DFT results

| Crystal | Symmetry | Case | Method | Remark | Result |
|---|---|---|---|---|---|
| AlH(CH₃)F on Al/Rh-terminated RhAl(110) | - | - | detailed balance with unit sticking on rev-vdW-DF2 | this method missed its lab check on binding energies | log10 of the desorption rate constant in s⁻¹ (200 °C) -10.7; log10 of the desorption rate constant in s⁻¹ (300 °C) -5.8; log10 of the desorption rate constant in s⁻¹ (400 °C) -2.4 |
| cobalt metal | P6₃/mmc | (0001) cleavage through a layer of substitutional Zr on Co sites, 4.78 Zr per nm² or 1 per 4 primitive cells of the plane, neutral cell, cut between atomic planes 1.98 Å apart, with Zr on the relaxed surface after cleaving | PBEsol | - | work function (of the face with Zr) 3.5 eV |
| gaseous Ni(CO)3(SMe2) | - | name: tricarbonyl(dimethyl sulfide)nickel | ωB97X-D3(BJ) | - | zero-point energy 2.779 eV |
| the reaction CH2NH* → CH2* + NH* on Ni/Si-terminated NiSi(111) | - | - | rev-vdW-DF2 | - | C-N distance in the transition state (breaking bond) 2.40 Å; magnitude of the transition state's imaginary frequency (rigid slab) 270 cm-1; net Bader charge on the adsorbate in the transition state -1.97 e; zero-point correction to the forward barrier -0.14 eV |
| process VCl(g) + e⁻ → V⁺(g) + Cl(g) + 2e⁻ | - | - | CCSD(T)//ωB97X-D3(BJ) | not checked against measurements | thermochemical threshold energy at 0 K 11.00 eV |
| aluminium nitride | - | Fe incorporated on the Al sublattice adjacent to a missing Al atom, in the lowest form on its migration path | PBEsol | a rival form or path lies close; not checked against measurements | relaxation volume (charge -3, Fermi level at the valence band top) 8.0 Å³; relaxation volume (charge -3, Fermi level at the conduction band bottom) -11.8 Å³ |
| isolated neutral W–Os atom pair | - | lowest electronic state found, positive if the Os end is positive | scalar-relativistic r2SCAN | - | dipole moment (0.45 Å apart) -0.73 D; dipole moment (0.5 Å apart) -0.79 D; dipole moment (0.6 Å apart) -0.82 D; dipole moment (0.7 Å apart) 0.31 D; dipole moment (0.8 Å apart) 0.34 D; dipole moment (0.9 Å apart) -1.22 D |
| α-cristobalite SiO2(101) with 4.9 single silanols per nm² | - | adsorbed product of the step O-AlMe(OiPr)* + H2O → O-Al(OH)(OiPr)* + CH4 (earlier: AlMe2(OiPr) monomer binds at O-H and loses Me as CH4), coverage 0.61 per nm² | r2SCAN on r2SCAN+rVV10 geometries | the product may have lower forms | shift of the vacuum level by the adsorbate (relative to the adsorbate-free surface) -0.11 eV |